Relaxed structures from a DFT study of these cases:
- an O vacancy with added S near the interface of amorphous HfO2 on amorphous InGaZnO4
- an O vacancy near the interface of amorphous HfO2 on amorphous InGaZnO4

They can include metastable forms and reference structures, such as a clean host or a free molecule. Learned potentials proposed many of the starting structures, and made any amorphous part.

A periodic cell (Ga20Hf40In20O159SZn20, charge +1, net moment 1 μB), relaxed in r2SCAN:
260
Lattice="11 0 0 0 11 0 0 0 26.3517" pbc="T T T"
O 7.854 1.05 0.062
O 6.034 8.411 0.122
In 1.709 9.334 0.239
O 4.356 5.715 0.447
O 5.166 0.102 0.472
Ga 0.868 4.357 0.731
O 3.418 8.281 0.681
In 9.506 2.189 0.886
O 10.376 5.619 0.895
Zn 5.226 2.038 1.001
O 0.2 7.985 1.137
Zn 6.961 7.516 1.607
O 7.614 9.794 1.551
O 7.167 5.449 1.69
In 4.831 9.586 1.831
In 1.881 1.069 1.916
In 9.688 9.589 1.866
O 0.744 10.316 1.863
O 0.76 2.869 2
O 1.826 5.385 2.018
Zn 7.257 0.618 2.078
O 3.659 2.184 2.212
Ga 8.985 5.536 2.229
In 3.62 6.617 2.203
O 6.621 2.451 2.348
O 8.772 7.477 2.312
Ga 0.641 6.802 2.498
O 9.248 0.889 2.645
O 9.222 3.692 2.63
O 5.331 7.766 2.796
O 3.204 10.476 2.845
Zn 2.952 3.801 2.925
Zn 6.164 4.231 2.886
O 1.984 7.846 3.165
O 5.839 10.888 3.41
O 4.503 4.922 3.499
Ga 1.626 9.643 3.583
Zn 4.232 0.975 3.725
O 10.441 5.959 3.656
Zn 8.158 2.475 3.834
In 0.099 3.882 3.787
O 10.315 9.322 3.936
O 1.23 0.649 4.097
O 7.613 6.014 4.52
In 9.093 7.633 4.516
In 10.197 0.409 4.588
O 1.986 3.999 4.617
In 5.752 7.173 4.751
Ga 6.831 10.39 4.847
O 6.785 3.261 5.032
O 3.654 6.816 5.036
O 7.252 8.655 5.006
O 8.178 0.673 5.228
O 10.165 2.668 5.168
O 3.748 1.789 5.413
O 2.089 9.481 5.452
In 3.617 4.796 5.61
Ga 7.247 4.819 5.864
In 2.031 0.656 6.085
Zn 5.467 2.161 6.06
Ga 3.005 8.059 6.168
O 5.986 0.122 6.336
O 5.606 5.553 6.37
O 9.917 7.573 6.46
O 10.984 10.8 6.5
Zn 0.376 8.862 6.749
O 4.758 8.514 6.75
Ga 10.607 3.114 6.905
Ga 7.779 0.989 7.078
O 0.117 4.827 7.323
O 8.372 4.918 7.314
Ga 9.784 6.129 7.545
O 1.819 7.528 7.45
Ga 4.901 10.185 7.501
O 0.997 1.991 7.58
O 9.215 2.179 7.746
O 6.499 2.258 7.723
O 3.183 4.445 7.683
Zn 5.629 7.011 7.698
O 3.184 10.842 7.75
Zn 1.699 5.731 8.138
O 8.525 10.63 8.077
In 10.444 0.472 8.456
O 7.273 7.279 8.649
Zn 2.245 2.786 8.744
O 0.627 9.63 8.843
In 7.798 3.543 8.878
O 5.833 10.446 9.04
O 4.585 6.496 9.242
In 7.641 9.199 9.232
Ga 4.296 4.61 9.314
O 10.415 6.706 9.261
Ga 2.405 10.089 9.264
Zn 5.599 1.439 9.425
O 4.018 2.724 9.527
O 9.442 4.037 10.035
O 6.157 4.52 10.024
Ga 10.975 8.349 10.018
O 3.69 8.973 9.964
O 2.452 5.538 10.085
O 7.28 2.077 10.339
O 2.062 0.392 10.464
O 10.039 0.933 10.499
In 6.392 6.645 10.543
Ga 3.231 7.235 10.536
O 1.421 2.964 10.638
O 9.343 9.011 10.555
Ga 9.742 5.704 10.699
O 1.449 7.974 11.106
O 6.541 8.809 11.053
Ga 4.985 9.885 11.064
O 5.059 0.724 11.225
In 10.472 2.831 11.436
In 8.15 0.631 11.491
In 3.307 1.819 11.461
O 8.276 6.427 11.497
Zn 0.603 0.136 11.632
Ga 1.85 4.524 11.579
Zn 6.585 3.249 11.8
O 0.104 5.204 11.85
O 4.584 6.782 11.878
O 3.591 3.947 11.997
In 8.777 8.383 12.54
O 0.002 9.678 12.673
O 4.35 9.475 12.774
Ga 4.402 5.278 12.916
O 10.863 1.429 13.031
O 7.395 1.91 13.029
Ga 1.051 8.181 13
O 8.179 10.391 13.085
O 6.088 4.524 13.162
O 2.697 1.009 13.297
S 9.194 4.008 13.363
O 2.103 6.55 13.421
O 10.449 7.238 13.385
O 1.338 3.801 13.484
Zn 5.609 8.29 13.476
Zn 7.66 5.749 13.602
O 7.294 7.588 13.747
Zn 10.121 10.736 13.991
Hf 0.373 5.535 14.092
Zn 3.327 10.305 14.127
Hf 1.387 2.019 14.414
O 1.881 8.767 14.667
Hf 7.292 0.91 14.77
O 4.236 5.466 14.761
O 5.559 2.221 15.216
Hf 3.017 7.109 15.302
O 4.748 8.151 15.305
Hf 5.666 4.196 15.423
O 0.589 0.236 15.471
O 8.874 10.833 15.501
O 7.41 5.074 15.552
O 8.364 2.31 15.786
O 1.662 5.592 15.825
O 10.191 5.798 15.761
O 5.937 10.756 15.762
O 2.797 2.506 15.864
O 0.044 2.75 15.889
O 3.23 10.657 16.034
Hf 9.136 4.167 16.291
Hf 9.977 1.107 16.602
Hf 4.412 1.19 16.588
Hf 1.292 9.698 16.704
Hf 5.813 8.977 16.818
O 7.483 7.976 16.951
O 2.362 7.828 17.127
O 10.744 8.174 17.075
O 5.441 4.348 17.371
Hf 0.536 6.335 17.402
Hf 1.724 3.306 17.465
O 10.843 4.288 17.669
O 10.474 10.551 17.831
O 5.035 7.386 17.942
O 5.807 1.463 18.048
O 8.272 4.623 17.998
Hf 9.021 8.728 18.143
Hf 6.698 6.106 18.229
O 9.313 1.965 18.315
O 3.438 2.29 18.281
O 2.218 10.253 18.345
O 2.062 5.136 18.529
O 5.05 9.922 18.521
O 7.922 10.371 18.547
O 0.993 1.924 18.626
Hf 3.499 8.496 19.042
Hf 5.191 3.21 19.164
O 8.095 7.186 19.24
O 10.561 6.118 19.308
Hf 9.813 3.756 19.36
Hf 9.653 0.387 19.659
Hf 2.521 0.822 19.706
O 1.638 7.775 19.705
Hf 6.28 0.244 19.751
O 5.812 5.302 19.77
O 9.959 8.952 19.972
O 6.813 2.504 20.17
O 4.528 1.262 20.377
Hf 1.361 5.768 20.359
O 0.499 0.161 20.624
O 8.614 4.767 20.569
O 2.964 9.923 20.624
O 0.409 4.021 20.722
O 4.234 7.598 20.678
O 9.681 2.175 20.778
O 4.141 3.821 20.8
O 8.08 0.159 20.915
Hf 9.238 6.684 20.941
Hf 0.764 9.117 21.065
O 2.241 1.996 21.384
O 5.957 9.92 21.45
Hf 4.643 5.718 21.625
Hf 7.482 3.544 21.758
O 0.14 7.02 21.75
Hf 0.359 2.225 21.899
O 7.886 7.829 21.875
O 2.516 5.919 21.984
Hf 4.095 2.328 22.329
O 6.489 5.205 22.32
Hf 4.158 9.221 22.273
Hf 7.87 9.78 22.405
O 2.061 8.677 22.615
O 10.054 9.555 22.572
O 3.999 0.222 22.847
O 6.125 2.409 22.883
O 8.944 5.66 22.882
O 5.066 7.389 23.108
O 4.127 4.288 23.221
O 8.672 2.914 23.268
O 0.597 0.812 23.465
O 0.379 3.399 23.53
Hf 1.512 6.949 23.459
Hf 7.235 6.73 23.583
O 8.495 0.124 24.011
O 7.237 8.765 24.13
O 3.238 2.122 24.301
Hf 9.673 4.425 24.361
Hf 10.374 10.421 24.383
O 3.936 9.269 24.523
O 6.099 0.3 24.568
Hf 7.282 1.991 24.591
O 0.075 6.024 24.613
O 2.936 6.337 24.707
Hf 4.102 0.245 24.877
O 5.873 5.843 24.902
O 0.589 8.634 24.895
Hf 1.183 2.068 25.02
Hf 3.988 4.35 25.19
O 8.469 6.347 25.285
Hf 4.559 7.423 25.331
O 8.233 3.593 25.64
O 5.558 3.063 25.724
Hf 7.248 10.028 25.804
O 10.765 0.816 25.925
O 10.737 3.359 25.937
Hf 10.14 7.282 25.884
O 9.28 9.26 25.919
O 2.249 3.693 26.024
O 2.36 0.401 26.124
Zn 6.855 4.839 26.245

A periodic cell (Ga20Hf40In20O159SZn20, charge +2), relaxed in r2SCAN:
260
Lattice="11 0 0 0 11 0 0 0 26.3517" pbc="T T T"
O 7.872 1.008 0.002
O 6.092 8.377 0.049
In 1.737 9.315 0.229
O 5.186 0.072 0.44
O 4.421 5.695 0.444
Ga 0.897 4.355 0.71
O 3.465 8.275 0.667
In 9.477 2.198 0.865
O 10.39 5.605 0.905
Zn 5.253 2.008 0.979
O 0.24 7.983 1.107
O 7.631 9.779 1.508
Zn 7.034 7.567 1.585
O 7.219 5.476 1.687
In 4.845 9.597 1.828
In 9.722 9.623 1.84
O 0.775 10.323 1.835
In 1.911 1.073 1.921
O 1.877 5.417 1.949
O 0.84 2.902 2.008
Zn 7.283 0.597 2.054
O 3.704 2.178 2.188
In 3.663 6.631 2.197
O 6.676 2.45 2.3
Ga 9.017 5.545 2.281
O 8.846 7.509 2.28
Ga 0.683 6.8 2.468
O 9.276 0.861 2.594
O 9.253 3.683 2.651
O 5.397 7.784 2.742
Zn 6.179 4.233 2.798
O 3.222 10.482 2.837
Zn 2.956 3.801 2.862
O 2.007 7.86 3.146
O 4.534 4.927 3.432
O 5.871 10.899 3.398
O 10.493 5.969 3.645
Ga 1.623 9.653 3.569
Zn 4.256 0.976 3.719
Zn 8.146 2.497 3.83
In 0.142 3.888 3.793
O 10.389 9.36 3.913
O 1.248 0.69 4.072
O 7.722 6.045 4.441
In 9.177 7.676 4.494
In 10.222 0.45 4.574
O 2.043 4.067 4.57
In 5.857 7.238 4.696
Ga 6.863 10.437 4.848
O 6.795 3.305 5.038
O 3.752 6.919 4.951
O 7.333 8.711 4.981
O 8.2 0.741 5.199
O 10.238 2.677 5.185
O 3.78 1.785 5.392
O 2.125 9.542 5.427
In 3.713 4.882 5.49
Ga 7.32 4.88 5.806
In 2.047 0.707 6.063
Zn 5.458 2.234 6.084
Ga 3.074 8.127 6.11
O 6.038 0.175 6.349
O 5.706 5.681 6.277
O 9.963 7.627 6.439
O 10.997 10.821 6.487
O 4.791 8.615 6.747
Zn 0.438 8.896 6.718
Ga 10.655 3.156 6.919
Ga 7.775 1.058 7.059
O 0.146 4.882 7.273
O 8.409 4.981 7.277
O 1.872 7.575 7.374
O 3.343 4.546 7.515
Ga 9.823 6.186 7.527
Ga 4.925 10.275 7.52
O 1.02 2.007 7.598
Zn 5.651 7.081 7.647
O 9.219 2.233 7.714
O 6.485 2.309 7.755
O 3.206 10.928 7.753
Zn 1.789 5.724 7.924
O 8.505 10.716 8.098
In 10.442 0.516 8.427
O 7.267 7.345 8.633
In 7.832 3.595 8.832
O 0.671 9.726 8.882
Zn 2.173 2.371 9.047
O 5.817 10.544 9.095
Ga 4.27 4.678 9.154
O 4.582 6.591 9.19
O 10.386 6.821 9.236
In 7.616 9.254 9.204
Ga 2.443 10.183 9.277
Zn 5.592 1.544 9.508
O 3.978 2.838 9.628
O 9.475 4.125 9.947
O 6.14 4.605 9.911
O 2.451 5.592 9.896
Ga 10.969 8.441 10.019
O 3.684 9.069 10.033
O 2.17 0.629 10.366
O 7.27 2.207 10.413
O 10.091 1.045 10.467
In 6.342 6.705 10.52
Ga 3.229 7.283 10.468
O 9.327 9.139 10.541
Ga 9.693 5.786 10.631
O 1.243 3.006 10.684
O 1.447 7.957 11.056
O 6.541 8.84 11.062
Ga 5.005 9.952 11.12
O 5.087 0.798 11.335
Ga 1.695 4.673 11.288
In 8.233 0.673 11.368
O 8.226 6.465 11.425
Zn 0.714 0.363 11.617
In 3.405 1.98 11.642
In 10.35 2.967 11.555
Zn 6.633 3.668 11.647
O 0.031 5.279 11.848
O 4.527 6.751 11.835
O 3.172 4.04 12.171
In 8.605 8.362 12.401
O 0.167 9.829 12.572
O 4.359 9.535 12.83
Ga 4.208 5.31 12.938
Ga 1.049 8.259 12.934
O 8.02 10.467 12.979
O 10.719 1.413 13.077
O 7.817 1.994 13.139
S 8.485 3.536 13.132
O 5.68 4.217 13.195
O 2.53 1.05 13.29
O 10.391 7.426 13.331
O 2.099 6.621 13.386
O 0.874 3.793 13.739
Zn 5.563 8.377 13.65
O 7.274 7.727 13.807
Zn 10.033 10.661 13.872
Hf 0.314 5.671 14.032
Zn 3.223 10.365 14.091
Hf 1.173 2.003 14.473
Hf 7.176 0.75 14.721
O 1.869 8.806 14.655
O 4.097 5.464 14.816
O 5.458 2.097 15.138
Zn 8.082 6.713 15.129
O 9.681 5.565 15.216
Hf 5.529 4.113 15.335
Hf 3.002 7.153 15.276
O 4.757 8.134 15.432
O 8.725 10.654 15.412
O 0.398 0.14 15.518
O 8.182 2.146 15.814
O 7.189 5.043 15.812
O 1.381 5.896 15.818
O 5.838 10.666 15.776
O 2.641 2.504 15.893
O 10.837 2.578 16.015
O 3.08 10.692 16.012
Hf 9.09 3.977 16.276
Hf 9.75 0.936 16.586
Hf 4.339 1.147 16.579
Hf 1.298 9.667 16.635
O 7.596 7.699 16.789
Hf 5.946 8.967 16.984
O 10.723 8.081 17.101
O 2.453 7.841 17.16
O 5.231 4.129 17.339
Hf 1.627 3.217 17.536
O 10.849 4.424 17.506
Hf 0.782 6.458 17.702
O 10.136 10.464 17.934
O 5.754 1.376 18.017
O 8.317 4.495 18.013
O 5.168 7.355 18.027
Hf 6.695 5.887 18.141
Hf 8.966 8.571 18.19
O 9.269 1.98 18.293
O 3.316 2.118 18.292
O 7.396 9.882 18.278
O 1.981 10.243 18.356
O 4.803 9.932 18.464
O 2.117 4.987 18.593
O 0.82 1.965 18.82
Hf 3.518 8.403 19.043
Hf 5.114 3.098 19.159
O 8.063 6.999 19.191
Hf 9.887 3.792 19.328
O 10.604 5.936 19.392
O 1.607 7.568 19.567
Hf 6.223 0.155 19.676
Hf 9.8 0.531 19.675
Hf 2.495 0.72 19.743
O 5.837 5.09 19.721
O 9.971 8.61 19.979
O 6.766 2.347 20.145
O 4.485 1.173 20.367
Hf 1.443 5.63 20.502
O 8.653 4.692 20.577
O 2.94 9.794 20.579
O 8.153 10.936 20.605
O 0.501 0.062 20.667
O 4.222 7.475 20.664
O 9.646 2.21 20.835
O 4.058 3.765 20.796
O 0.45 3.959 20.8
Hf 9.261 6.631 20.938
Hf 0.729 8.994 21.067
O 2.227 1.906 21.412
O 5.967 9.893 21.412
Hf 4.685 5.618 21.629
Hf 7.492 3.435 21.682
O 0.214 6.921 21.771
O 7.862 7.783 21.806
Hf 0.365 2.204 21.953
O 2.578 5.871 22.085
Hf 4.092 2.261 22.33
O 6.545 5.137 22.28
Hf 4.159 9.15 22.273
Hf 7.887 9.723 22.32
O 10.102 9.481 22.508
O 2.071 8.622 22.585
O 4.002 0.142 22.82
O 6.127 2.334 22.831
O 9.001 5.696 22.887
O 5.101 7.349 23.088
O 4.183 4.224 23.227
O 8.639 2.932 23.276
O 0.612 0.775 23.47
Hf 7.256 6.697 23.546
Hf 1.53 6.93 23.529
O 0.386 3.372 23.556
O 8.522 0.088 23.893
O 7.303 8.737 24.058
O 3.236 2.047 24.268
Hf 9.676 4.404 24.372
Hf 10.372 10.389 24.353
O 6.113 0.258 24.529
O 3.937 9.212 24.497
Hf 7.242 1.994 24.589
O 0.093 5.984 24.649
O 2.965 6.296 24.737
Hf 4.114 0.195 24.857
O 5.897 5.793 24.864
O 0.613 8.59 24.874
Hf 1.2 2.017 25.043
Hf 4.033 4.327 25.198
O 8.474 6.298 25.286
Hf 4.598 7.387 25.332
O 5.57 2.986 25.669
O 8.252 3.563 25.671
Hf 7.27 9.999 25.753
O 10.759 0.772 25.9
O 10.757 3.33 25.948
Hf 10.146 7.258 25.899
O 9.296 9.237 25.879
O 2.283 3.657 26.005
O 2.379 0.377 26.11
Zn 6.968 4.929 26.225

A periodic cell (Ga20Hf40In20O159SZn20, charge +2), relaxed in r2SCAN:
260
Lattice="11 0 0 0 11 0 0 0 26.3517" pbc="T T T"
O 7.844 1.006 0.08
O 6.05 8.385 0.11
In 1.718 9.307 0.218
O 4.375 5.701 0.438
O 5.177 0.086 0.458
Ga 0.881 4.346 0.717
O 3.432 8.258 0.67
In 9.505 2.188 0.876
O 10.38 5.6 0.895
Zn 5.222 2.032 0.984
O 0.211 7.97 1.117
Zn 6.991 7.521 1.6
O 7.6 9.777 1.56
O 7.181 5.434 1.694
In 4.827 9.57 1.81
In 9.712 9.594 1.84
O 0.767 10.301 1.844
In 1.887 1.057 1.901
Zn 7.251 0.606 2.037
O 0.776 2.865 1.995
O 1.851 5.383 1.984
O 3.67 2.166 2.191
Ga 8.999 5.521 2.246
In 3.644 6.606 2.219
O 6.654 2.433 2.316
O 8.793 7.478 2.276
Ga 0.661 6.787 2.472
O 9.245 0.847 2.613
O 9.232 3.67 2.642
O 5.365 7.765 2.776
O 3.221 10.463 2.842
Zn 2.952 3.782 2.897
Zn 6.199 4.211 2.912
O 1.993 7.839 3.143
O 5.873 10.905 3.374
O 4.515 4.893 3.464
O 10.455 5.955 3.635
Ga 1.631 9.632 3.571
Zn 4.239 0.961 3.71
In 0.118 3.872 3.79
Zn 8.178 2.461 3.856
O 10.336 9.319 3.909
O 1.235 0.645 4.077
O 7.666 6.026 4.475
In 9.133 7.638 4.508
In 10.209 0.398 4.583
O 2.009 4.018 4.59
In 5.798 7.217 4.744
Ga 6.854 10.414 4.83
O 6.772 3.299 4.992
O 3.691 6.847 4.965
O 7.299 8.685 4.975
O 8.187 0.711 5.207
O 10.197 2.655 5.176
O 3.759 1.766 5.386
O 2.095 9.478 5.435
In 3.661 4.827 5.555
Ga 7.285 4.848 5.835
In 2.035 0.657 6.068
Zn 5.455 2.188 6.056
Ga 3.025 8.054 6.131
O 6.004 0.131 6.321
O 5.661 5.623 6.309
O 9.941 7.57 6.45
O 10.985 10.78 6.489
O 4.777 8.527 6.717
Zn 0.407 8.846 6.75
Ga 10.628 3.109 6.92
Ga 7.774 1.004 7.072
O 0.129 4.824 7.324
O 8.39 4.921 7.297
O 1.849 7.507 7.419
Ga 9.804 6.133 7.546
Ga 4.912 10.195 7.481
O 0.999 1.963 7.594
O 3.29 4.498 7.59
O 9.212 2.183 7.737
O 6.489 2.273 7.708
Zn 5.622 7.018 7.688
O 3.19 10.838 7.723
Zn 1.758 5.672 8.061
O 8.506 10.636 8.07
In 10.428 0.457 8.44
O 7.267 7.282 8.64
In 7.798 3.553 8.863
O 0.636 9.635 8.852
Zn 2.165 2.399 9
O 5.814 10.459 9.043
Ga 4.258 4.593 9.243
O 4.581 6.508 9.23
In 7.63 9.197 9.227
Ga 2.418 10.089 9.242
O 10.379 6.737 9.261
Zn 5.594 1.452 9.433
O 3.99 2.714 9.556
O 9.421 4.05 10.049
O 6.129 4.503 9.99
Ga 10.965 8.366 10.032
O 3.679 8.985 9.98
O 2.477 5.492 10.051
O 2.115 0.518 10.333
O 7.294 2.065 10.322
O 10.087 0.966 10.484
In 6.372 6.624 10.52
Ga 3.223 7.219 10.502
O 9.33 9.047 10.563
Ga 9.732 5.721 10.695
O 1.377 2.941 10.753
O 6.535 8.794 11.05
O 1.452 7.939 11.079
Ga 4.993 9.887 11.061
O 5.1 0.729 11.263
In 8.221 0.629 11.459
In 10.418 2.873 11.499
O 8.249 6.424 11.486
Zn 0.705 0.241 11.622
In 3.382 1.844 11.556
Ga 1.832 4.544 11.567
Zn 6.618 3.254 11.773
O 0.11 5.254 11.837
O 4.569 6.779 11.87
O 3.535 3.939 12.072
In 8.7 8.365 12.514
O 0.114 9.741 12.609
O 4.338 9.489 12.768
Ga 4.401 5.281 12.912
O 10.806 1.425 13.049
O 7.486 1.937 13.013
Ga 1.053 8.192 12.972
O 6.077 4.502 13.142
O 8.154 10.387 13.056
O 2.603 0.952 13.264
S 9.152 3.996 13.414
O 2.083 6.551 13.41
O 10.421 7.301 13.366
O 1.249 3.801 13.517
Zn 5.56 8.26 13.459
Zn 7.648 5.726 13.611
O 7.245 7.558 13.746
Zn 10.14 10.687 13.951
Hf 0.333 5.564 14.072
Zn 3.282 10.274 14.129
Hf 1.333 2.014 14.421
Hf 7.297 0.866 14.745
O 1.868 8.752 14.67
O 4.232 5.456 14.757
O 5.541 2.187 15.166
Hf 3.001 7.088 15.297
O 4.729 8.14 15.289
Hf 5.645 4.162 15.409
O 0.573 0.204 15.473
O 8.873 10.779 15.459
O 7.382 5.051 15.569
O 8.324 2.247 15.813
O 2.773 2.483 15.846
O 1.634 5.588 15.804
O 10.161 5.775 15.75
O 5.943 10.733 15.755
O 0.005 2.698 15.903
O 3.225 10.638 16.033
Hf 9.127 4.117 16.271
Hf 9.945 1.05 16.594
Hf 4.408 1.169 16.564
Hf 1.28 9.669 16.701
Hf 5.807 8.948 16.803
O 7.479 7.952 16.942
O 2.357 7.804 17.125
O 10.735 8.145 17.071
O 5.415 4.298 17.355
Hf 0.522 6.304 17.389
Hf 1.713 3.271 17.465
O 10.834 4.261 17.65
O 10.464 10.515 17.838
O 5.028 7.35 17.92
O 5.796 1.427 18.035
O 8.267 4.582 17.988
Hf 9.014 8.697 18.14
Hf 6.699 6.07 18.202
O 9.316 1.935 18.315
O 3.43 2.252 18.264
O 2.212 10.222 18.341
O 2.054 5.101 18.514
O 5.053 9.882 18.517
O 7.925 10.348 18.544
O 0.988 1.906 18.648
Hf 3.497 8.462 19.026
Hf 5.183 3.176 19.147
O 8.087 7.148 19.224
Hf 9.811 3.735 19.348
O 10.558 6.077 19.303
Hf 6.274 0.209 19.739
Hf 9.644 0.37 19.656
Hf 2.515 0.79 19.695
O 5.811 5.265 19.749
O 1.638 7.74 19.698
O 9.952 8.884 19.978
O 6.805 2.466 20.157
Hf 1.363 5.734 20.348
O 4.521 1.23 20.366
O 0.486 0.128 20.621
O 8.615 4.745 20.567
O 2.957 9.888 20.617
O 0.41 3.99 20.716
O 4.237 7.567 20.668
O 9.662 2.159 20.782
O 4.13 3.792 20.782
O 8.074 0.133 20.912
Hf 9.24 6.671 20.922
Hf 0.767 9.081 21.052
O 2.238 1.96 21.381
O 5.952 9.891 21.443
Hf 4.646 5.685 21.599
Hf 7.486 3.504 21.736
O 0.143 6.99 21.745
Hf 0.355 2.2 21.886
O 7.874 7.802 21.863
O 2.52 5.889 21.974
Hf 4.09 2.299 22.308
O 6.492 5.17 22.308
Hf 4.156 9.189 22.256
Hf 7.87 9.753 22.395
O 2.057 8.647 22.612
O 10.037 9.533 22.573
O 3.994 0.192 22.833
O 6.124 2.379 22.877
O 8.951 5.647 22.877
O 5.07 7.354 23.102
O 4.13 4.26 23.201
O 8.657 2.9 23.274
Hf 1.51 6.916 23.444
O 0.592 0.787 23.461
O 0.37 3.373 23.52
Hf 7.235 6.7 23.56
O 8.484 0.098 24.023
O 7.239 8.734 24.121
O 3.24 2.101 24.286
Hf 9.674 4.399 24.357
Hf 10.375 10.4 24.377
O 3.937 9.242 24.514
O 6.093 0.276 24.555
Hf 7.264 1.977 24.581
O 0.073 6.003 24.612
O 2.94 6.307 24.702
Hf 4.093 0.223 24.857
O 5.867 5.804 24.891
O 0.577 8.616 24.887
Hf 1.181 2.05 25.01
Hf 3.994 4.323 25.165
O 8.459 6.306 25.284
Hf 4.557 7.398 25.316
O 5.568 3.039 25.705
O 8.242 3.552 25.66
Hf 7.244 10.001 25.774
O 10.755 0.807 25.923
O 10.748 3.349 25.93
Hf 10.133 7.256 25.882
O 9.272 9.242 25.931
O 2.261 3.67 26.012
O 2.36 0.379 26.107
Zn 6.88 4.84 26.241
